Simulation summary

Within HSE06-D3(BJ) on r2SCAN+rVV10 geometries, one Ne atom on free-standing graphene with a six-atom hole (one ring) whose 6 rim atoms each carry one H (remark: r2SCAN+rVV10 missed its lab check on the few such cases measured) is found to have a physical adsorption energy (negative = energetically favorable) of -0.038 eV.
the second transition state in the aqueous cleavage of the Si-N bond of Si(NH2)2F-NHSiH3 (a cluster model of silicon nitride) by F⁻ (1 further explicit water, etchant at 1 mol/L, associative path; at this point: Si-N breaks and H transfer) was studied in B3LYP-D4/C-PCM, where its Si–N(leaving group) distance equals 2.920 Å and its magnitude of the imaginary wavenumber equals 89 cm^-1.
wurtzite-type GaN with yttrium substituted on 33.3% of the cation sites ((0001) film at +1% biaxial strain, one quasi-random Ga32Y16N48 cell, single domain) was studied in r2SCAN (remark: not checked against measurements), where its e33 piezoelectric coefficient equals 1.98 C/m², its e31 piezoelectric coefficient equals -0.61 C/m², its e15 piezoelectric coefficient equals -0.28 C/m² and its e31,f equals -1.66 C/m².
Within HSE06 ΔSCF on r2SCAN+rVV10 geometries, an Al atom (bonded to O and 2 C, and to O of the surface) of intact adsorbed AlMe2(OiPr) on a-InGaZnO4 with OH coverage of 6.9 nm⁻² (coverage 0.86 per nm²) (remark: not checked against measurements; one small patch, and a learned potential made the glass; the surface is metastable, as it has a lower form; a bond of the surface opens) is found to have an Al 2p3/2 core-level binding energy shift ΔEB referenced to Al bonded to O and 2 C in the free Al(CH3)2(OiPr) molecule of -1.79 eV.
A Y atom (bonded to 6 N and 3 C) of gaseous tris(N,N'-diisopropylformamidinato)yttrium (Y(iPr-fmd)3) (isolated molecule) was studied in RPBE ΔSCF on r2SCAN+rVV10 geometries (remark: its lab check passed, but lacked some of these elements; less sure for a transition metal in a compound), where its core-level Y 3d5/2 binding-energy shift (relative to Y bonded to 15 C in gaseous YCp3) equals -0.42 eV.
Within r2SCAN, tantalum interstitial in amorphous Ta50N32O18 (relaxed from the largest voids, mean over sites) (remark: a learned potential made the glass) is found to have a Ta Bader charge in the transition state for the lowest-barrier migration hop of 2.09 e, a volume assigned to tantalum by Bader partitioning at the transition state of the lowest-activation-energy hop of 13.1 Å³, a magnetic moment of Ta at the easiest hop's saddle of 0.0 μ_B and a distance from Ta to its nearest atom at the easiest hop's saddle of 1.94 Å.
Within r2SCAN on r2SCAN+rVV10 geometries, a C atom (bonded to O and 2 C; one of 6 alike) of gaseous tris(acetylacetonato)aluminium (Al(acac)3) (isolated molecule) is found to have a ground-state QTAIM charge of C of 0.74 e and a Bader charge of C with the core hole (hole charge included) of -0.36 e.
Within HSE06 + transition-state theory with a kT/h prefactor, trivalent Si center back-bonded to two Si atoms and one O atom near the interface of Si(001)/SiO2/HfO2 (0.5 Å into the Si from interface 4, the lower (001) face of Si against SiO2, total charge 0, reaction: Si-H + H′2 → Si-H′ + HH′) (remark: one path at one site in one model; the reactants have a lower arrangement; this method missed its lab check) is found to have a log10 kf (kf in s⁻¹, ZPE-corrected) at 125 °C of -7.4 and a log10 kf (kf in s⁻¹, ZPE-corrected) at 400 °C of 1.1.